Within r2SCAN+rVV10, monoclinic K$_3$Na$_2$LiI$_6$ (space group C2/m) is found to have a mean Bader charge (K) of 0.82 e, a mean Bader charge (Na) of 0.87 e, a mean Bader charge (Li) of 0.92 e and a mean Bader charge (I) of -0.85 e.
hexagonal Ba$_2$Sr$_3$GaAl$_5$ (space group P$\bar{6}$m2) was studied in r²SCAN, where its mean Bader charge (Ba) equals 1.02 e, its mean Bader charge (Sr) equals 1.24 e, its mean Bader charge (Ga) equals -2.05 e and its mean Bader charge (Al) equals -0.74 e.
SrPtAs (space group P63/mmc) was studied in r²SCAN, where its mean Bader charge (Sr) equals 1.46 e, its mean Bader charge (Pt) equals -0.95 e and its mean Bader charge (As) equals -0.51 e.
Li2AgCrF8 (space group Cmmm) was studied in r2SCAN+U, where its mean Bader charge (Li) equals 0.93 e, its mean Bader charge (Ag) equals 1.27 e, its mean Bader charge (Cr) equals 2.34 e and its mean Bader charge (F) equals -0.68 e.
Within r²SCAN, tetragonal Rb$_2$CaSnO$_4$ (space group I$\bar{4}$) is found to have a mean Bader charge (Rb) of 0.84 e, a mean Bader charge (Ca) of 1.56 e, a mean Bader charge (Sn) of 2.31 e and a mean Bader charge (O) of -1.39 e.
Ca8AuZn2 (space group C2/m) was studied in r²SCAN, where its mean Bader charge (Ca) equals 1.14 e, its mean Bader charge (Au) equals -3.24 e and its mean Bader charge (Zn) equals -2.95 e.
Within r²SCAN, tetragonal ordered In$_{0.5}$Ga$_{0.5}$S (space group I4/mcm) is found to have a mean Bader charge (In) of 0.69 e, a mean Bader charge (Ga) of 1.30 e and a mean Bader charge (S) of -1.00 e.
Within r²SCAN, α-tetragonal boron is found to have a mean Bader charge (B) of 0.00 e.
cubic AgGa$_7$ (space group Fm$\bar{3}$m) was studied in r²SCAN, where its mean Bader charge (Ag) equals -0.19 e and its mean Bader charge (Ga) equals 0.03 e.
Within r²SCAN, triclinic Sr$_{24}$Ta$_8$O$_{43}$ (space group P1) is found to have a mean Bader charge (Sr) of 1.58 e, a mean Bader charge (Ta) of 2.79 e and a mean Bader charge (O) of -1.40 e.
monoclinic C$_{10}$H$_{15}$N$_5$O$_4$ (space group P2$_1$) was studied in r2SCAN+rVV10, where its mean Bader charge (C) equals 0.73 e, its mean Bader charge (H) equals 0.27 e, its mean Bader charge (O) equals -1.20 e and its mean Bader charge (N) equals -1.32 e.
Within r²SCAN, orthorhombic SrAu$_{10}$Ga$_2$ (space group Fmmm) is found to have a mean Bader charge (Sr) of 1.50 e, a mean Bader charge (Au) of -0.29 e and a mean Bader charge (Ga) of 0.72 e.
triclinic CsAg$_2$ZrCl$_8$ (space group P$\bar{1}$) was studied in r2SCAN+rVV10, where its mean Bader charge (Cs) equals 0.88 e, its mean Bader charge (Ag) equals 0.72 e, its mean Bader charge (Zr) equals 2.45 e and its mean Bader charge (Cl) equals -0.60 e.
Within r²SCAN, tetragonal YPdIn$_5$ (space group P4/mmm) is found to have a mean Bader charge (Y) of 1.48 e, a mean Bader charge (Pd) of -0.87 e and a mean Bader charge (In) of -0.12 e.
orthorhombic SrCa$_3$Pt (space group Cmmm) was studied in r²SCAN, where its mean Bader charge (Sr) equals 0.86 e and its mean Bader charge (Pt) equals -2.80 e.
Within r²SCAN, Ta2O5 (space group Pmma) is found to have a mean Bader charge (Ta) of 3.08 e and a mean Bader charge (O) of -1.23 e.
orthorhombic ScPd$_2$Si (space group Cmcm) was studied in r²SCAN, where its mean Bader charge (Sc) equals 1.65 e, its mean Bader charge (Pd) equals -0.94 e and its mean Bader charge (Si) equals 0.23 e.
orthorhombic La$_3$UO$_7$ (space group Cmcm) was studied in r2SCAN+U, where its mean Bader charge (La) equals 2.16 e, its mean Bader charge (U) equals 2.78 e and its mean Bader charge (O) equals -1.32 e.
Within r²SCAN, tetragonal La$_2$Ir$_4$AlGe$_3$ (space group P$\bar{4}$m2) is found to have a mean Bader charge (La) of 1.63 e, a mean Bader charge (Ir) of -1.45 e, a mean Bader charge (Al) of 1.88 e and a mean Bader charge (Ge) of 0.22 e.
Within r²SCAN, Ba3ThF10 (space group Cmcm) is found to have a mean Bader charge (Ba) of 1.74 e, a mean Bader charge (Th) of 3.00 e and a mean Bader charge (F) of -0.82 e.
cubic Zr$_6$RhBi (space group Pm$\bar{3}$) was studied in r²SCAN, where its mean Bader charge (Zr) equals 0.63 e, its mean Bader charge (Rh) equals -2.29 e and its mean Bader charge (Bi) equals -1.52 e.
orthorhombic Y$_2$CuGa$_3$ (space group Pmm2) was studied in r²SCAN, where its mean Bader charge (Y) equals 1.64 e, its mean Bader charge (Cu) equals -0.79 e and its mean Bader charge (Ga) equals -0.83 e.
orthorhombic barium zirconium selenide (space group Pnma) was studied in r2SCAN+rVV10, where its mean Bader charge (Ba) equals 1.48 e, its mean Bader charge (Zr) equals 2.06 e and its mean Bader charge (Se) equals -1.18 e.
hexagonal LaY$_2$Cu$_6$ (space group P6/mmm) was studied in r²SCAN, where its mean Bader charge (La) equals 1.39 e, its mean Bader charge (Y) equals 1.69 e and its mean Bader charge (Cu) equals -0.79 e.